First-principles data

When the (151) face of V$_5$B$_6$ in Cmmm is calculated with r2SCAN+rVV10, the surface energy is 3.81 J/m2.

We ran r2SCAN+rVV10 on BaIn$_2$Sb$_4$ in Pnma and found that its shear modulus is 23 GPa and its Young's modulus is 57 GPa.

We ran r2SCAN+rVV10 on GeSe$_3$ in P2$_1$/m and found that its density is 5.20 g/cm³, its energy above competing phases is 173 meV/atom and its cohesive energy is 3.09 eV/atom. In experiments on GeSe3 (amorphous), the density is 4.355 g/cm³ (293 K).

When the cerium manganese silicide CeMn2Si2 in I4/mmm, tetragonal is calculated with DFT-r2SCAN, the energy of the cheapest swap of two unlike atoms is 1.09 eV.

We ran DFT-HSE06 on Ca3(BO3)2 in R-3c and found that its theoretical band gap is 6.75 eV.

We ran DFT-r2SCAN on Ni$_5$Al$_3$ in Cmmm and found that its formation energy is -0.56 eV/atom.

We ran DFT-r2SCAN on Ca$_{26}$Hg(O$_2$)$_{27}$ in I4/mmm and found that its volume is 12.0 Å³/atom.

We ran DFT-r2SCAN on delta′-dititanium nitride in I4$_1$/amd and found that its elongation of the equilibrium shape is 1.01, its flatness of the equilibrium shape is 1, its share of the equilibrium shape on its main form of face is 54 %, its mean surface energy of the equilibrium shape is 2.18 J/m², its formation energy of a 5 nm particle is -1.205 eV per atom and its sphericity of the equilibrium shape is 0.87.

When CuV$_2$S$_4$ in P3m1 is calculated with r2SCAN+rVV10, the formation energy is -0.93 eV/atom.

When a neutral Ag vacancy (VAg) in AgScSe$_2$ in R3m (Ag-rich growth conditions) is calculated with r2SCAN+rVV10, the formation energy is 0.43 eV.

We ran DFT-PBEsol on dinickel boride (Ni$_2$B) in I4/mcm and found that its shear modulus is 113 GPa and its Young's modulus is 298 GPa.

When Sc3Zr2N4 in C2/m is calculated with DFT-r2SCAN, the density is 5.27 g/cm³, the energy above competing phases is 64 meV/atom, the cohesive energy is 6.59 eV/atom and the states at Fermi level is 0.29 per eV per atom.

We ran DFT-HSE06 on SrCu$_2$GeS$_4$ in I$\bar{4}$2m and found that its theoretical least direct gap is 2.10 eV, its theoretical band gap with spin-orbit coupling is 2.10 eV, its density is 4.17 g/cm³ and its energy above competing phases is 36 meV/atom. Measurements on SrCu2GeS4 (trigonal) find a band gap of 2.8 eV and a density of 4 g/cm³ (directly measured density).

When Sb$_2$TeS$_5$ in Cmcm is calculated with r2SCAN+rVV10, the volume is 29.9 Å³/atom.

We ran HSE06 with spin-orbit coupling on Tl2PbZrSe4 in C2/c and found that its excess of the least direct gap over the band gap by HSE06 with spin-orbit coupling is 0.80 eV and its narrowing of HSE06's band gap by spin-orbit coupling is 0.27 eV.

We ran DFT-r2SCAN on Zn$_2$BeO$_3$ in Cc and found that its electronic permittivity by r2SCAN is 3.77.